| Compound | Space group | Functional | Result |
|---|---|---|---|
| Ba2RhIr | Amm2 | r²SCAN | mean interband ε″ (800–2500 nm) 13 |
| AgCd$_2$WO$_6$ | C2/m, #12 | r²SCAN | net spin moment 0.00 μ_B/atom |
| CeCdAsN | P4/nmm | r²SCAN | number of 5d electrons per cerium atom in filled states 1.7; occupied Ce 5d band center relative to the valence band maximum -3.24 eV; number of 4f electrons per cerium atom in filled states 1.0; occupied Ce 4f band center relative to the valence band maximum -1.81 eV; number of 4d electrons per cadmium atom in filled states 10; occupied Cd 4d band center relative to the valence band maximum -9.39 eV |
| RhSi$_3$P$_2$ | P1, #1 | r²SCAN | distance to the convex hull 75 meV per atom; cohesive energy (E$_{coh}$) 4.77 eV atom⁻¹; theoretical density 4.15 g/cm³ |
| Sr2BiSbSe5 | Cmc21 | r2SCAN+rVV10 | distance to the convex hull 89 meV per atom; cohesive energy (E$_{coh}$) 3.71 eV atom⁻¹; theoretical density 5.74 g/cm³; formation energy per atom including spin-orbit coupling -1.150 eV atom⁻¹ |
| HgAl$_2$Se$_4$ | Fd-3m, #227 | r²SCAN | K/G 2.59; longitudinal acoustic velocity 4.27 km s⁻¹; shear wave velocity 2.16 km s⁻¹; average sound velocity 2.42 km s⁻¹; T$_D$ 253 K; minimum lattice contribution to the thermal conductivity 0.59 W/(m·K) |
| C13H9Cl2N5O2S | P-1 | r2SCAN+rVV10 | average Bader charge of C 0.14 e; average Bader charge of H 0.16 e; average Bader charge of O -1.38 e; average Bader charge of N -0.65 e; average Bader charge of S 3.18 e; average Bader charge of Cl -0.20 e |
| C16H14CaO8 | C2/c | r2SCAN+rVV10 | average Bader charge of Ca 1.67 e; average Bader charge of H 0.24 e; average Bader charge of C 0.32 e; average Bader charge of O -1.27 e |
| La$_2$In$_3$Ge$_2$ | C2/m, #12 | r²SCAN | V$_{zz}$ at the La nucleus 3.02 ×10²¹ V/m²; La-site field-gradient asymmetry parameter 0.17; absolute value of eQV_zz/h at the lanthanum nucleus 15.0 MHz; highest ν$_{NQR}$(La) 3.21 MHz; V$_{zz}$ at the Ge nucleus 6.65 ×10²¹ V/m²; Ge-site field-gradient asymmetry parameter 0.70 |
| Pd$_6$In$_2$H | Fm-3m, #225 | r²SCAN | plasma energy 4.17 eV; v$_F$,rms 4.57 ×10⁵ m/s; interconnect figure of merit ρλ 15.9 ×10⁻¹⁶ Ω m² |
| V₄CuLiO₁₂ | C2, no. 5 | r²SCAN | mean Li Bader volume 3.2 Å3; mean Cu Bader volume 7.6 Å3; mean V Bader volume 7.4 Å3; mean O Bader volume 15.8 Å3 |
| La$_4$PtSn$_8$ | Pmm2, #25 | r²SCAN | formation enthalpy -0.78 eV atom⁻¹ |
| BaCu4As2 | R-3m | HSE | calculated VBM–CBM gap 0.00 eV |
| Sr3Pt2Si4 | C2/m | r²SCAN | atomic volume 23.2 Å^3/atom |
| CaIr$_2$As$_2$ | P3$_2$21, #154 | r2SCAN shifted to the HSE06 gap | calculated optical absorption onset relative to E$_g$ 0.02 eV; direct optical absorption onset E$_{onset}$ at 10 μm⁻¹ 0.79 eV; absorption coefficient at 589 nm from direct transitions 52 per μm; ideal PCE at 0.5 μm absorber thickness (direct transitions only) 21.9 % |
| CdZnO2 | Pna21 | r²SCAN | number of 4d electrons per cadmium atom in filled states 9.9; occupied Cd 4d band center relative to the valence band maximum -6.88 eV; number of 3d electrons per zinc atom in filled states 9.9; occupied Zn 3d band center relative to the valence band maximum -4.42 eV; number of 2p electrons per oxygen atom in filled states 5.4; occupied O 2p band center relative to the valence band maximum -2.56 eV |
| LiRh$_2$Zn$_3$ | Cmmm, #65 | r²SCAN | V$_{zz}$ at the Li nucleus 0.23 ×10²¹ V/m²; Li-site field-gradient asymmetry parameter 0.12; absolute value of eQV_zz/h at the lithium nucleus 0.220 MHz; highest ν$_{NQR}$(Li) 0.110 MHz; V$_{zz}$ at the Rh nucleus -3.21 ×10²¹ V/m²; Rh-site field-gradient asymmetry parameter 0.14 |
| Y3Ni8In | R3m | r²SCAN | average Bader charge of Y 1.53 e; average Bader charge of Ni -0.59 e; average Bader charge of In 0.16 e |
| TlMgGaO$_4$ | R3m, #160 | r2SCAN + SOC | SOC-corrected r2SCAN band gap 1.44 eV |
| SrSn$_2$GeBr$_8$ | P2/m, #10 | r2SCAN + SOC | valence-band spin splitting 0.00 meV; valence-band spin-splitting coefficient α 0.00 eV Å; energy separation of the spin-split conduction bands 0.00 meV; spin-splitting strength α in the conduction band 0.00 eV Å |
| Mg$_2$Ag$_9$Zn | P4/mmm, #123 | r²SCAN | energy width ΔE of the hyperbolic window 0.00 eV; mean interband ε″ (800–2500 nm) 7.6 |
| Sc$_6$Sn$_2$O | Fm-3m, #225 | r²SCAN | CIELAB lightness L* 69; redness (a*) 1; yellowness (b*) -2; chroma C* 3 |
| Mg$_2$Ag$_5$Ga | Pbam, #55 | r²SCAN | bare conduction-electron plasma energy E$_p$ 7.36 eV; lowest principal unscreened plasma frequency 7.23 eV; first (lowest) plasmon energy 8.52 eV; localized surface plasmon resonance quality factor −ε$_1$/ε$_2$ at 633 nm 1.2; solar absorptance of an opaque sample 19 %; luminous transmittance of a 10 nm thick film 27 % |
| BaCo2Si2 | I4/mmm | r²SCAN | calculated VBM–CBM gap 0.00 eV |
| SrCo2V2O8 | I41cd | r2SCAN+U | number of 3d electrons per cobalt atom in filled states 7.1; occupied Co 3d band center relative to the valence band maximum -2.55 eV; number of 3d electrons per vanadium atom in filled states 2.9; occupied V 3d band center relative to the valence band maximum -3.88 eV; number of 2p electrons per oxygen atom in filled states 5.0; occupied O 2p band center relative to the valence band maximum -3.09 eV |
| Zr$_2$TaGe$_2$ | P4/mbm, #127 | r²SCAN | ρλ product along the least favorable axis 22.9 ×10⁻¹⁶ Ω m² |
| Y$_4$MgFe | C2/m, #12 | r²SCAN | N_4d(E$_F$) of Y in states/(eV·Y atom) 1.02; N_3d(E$_F$) of Fe in states/(eV·Fe atom) 0.67 |
| CsRbB$_2$Cl$_8$ | P-3, #147 | r2SCAN+rVV10 | atomic volume 27.4 Å^3/atom |
| Rb$_2$Li$_2$CeO$_4$ | C2/m, #12 | HSE | calculated VBM–CBM gap 4.25 eV |
| Ta$_3$BC$_2$ | I4/mmm, #139 | r²SCAN | interband contribution to ε$_2$ at 0.5 eV 26; interband contribution to ε$_2$ at 0.75 eV 14; interband contribution to ε$_2$ at 1 eV 10; interband contribution to ε$_2$ at 1.25 eV 8.4; interband contribution to ε$_2$ at 1.5 eV 7.7; interband contribution to ε$_2$ at 2 eV 8.5 |
| KAgZrSe$_3$ | Cmcm, #63 | r2SCAN+rVV10 | density of states effective mass for electrons 3.8 m_e; CB effective density of states at 300 K 1.9e+20 cm⁻³; CB1–CB2 separation 0.00 eV; effective mass of a hole (m*$_h$) 0.46 m_e; hole density-of-states effective mass 0.89 m_e; effective density of states at the valence band edge at 300 K 2.1e+19 cm⁻³ |
| CrPoO$_2$ | R-3m, #166 | r2SCAN+U | net spin moment 0.79 μ_B/atom |